Formula  Case  Method  Quadrupole coupling eQVzz/h of ⁷⁵As [MHz]  Field-gradient asymmetry η  Net spin on the atom (in its Voronoi cell) [electrons]  Net s spin on the atom (in its PAW sphere) [electrons]  Net p spin on the atom (in its PAW sphere) [electrons]
ZB gallium(III) arsenide  Be–As defect pair (Be_Ga–As_Ga), charge 0, spin 1/2, about Cs symmetry, nucleus: As with 3 Ga at 2.46 to 2.47 Å and 1 As at 2.58 Å, with the most spin  HSE06  115  0.03  0.206  0.013  0.102